DFT results

transition state of the gas-phase ligand metathesis of RuOF₄ with Zn(C₂H₅)₂ yielding RuO(C₂H₅)F₃ and Zn(C₂H₅)F, along the singlet reaction coordinate by ωB97X-V → Zn-F distance (forming bond) 2.42 Å, Zn-F Mayer bond order (forming bond) 0.07
post-reaction complex for the gas-phase ligand metathesis Nb(C₂H₅)F₄ + Zn(C₂H₅)₂ → Nb(C₂H₅)₂F₃ + Zn(C₂H₅)F, spin multiplicity 1 by ωB97X-D3(BJ) → Zn-F distance (bond that the reaction forms) 1.97 Å, Zn-F Mayer bond order (bond that the reaction forms) 0.37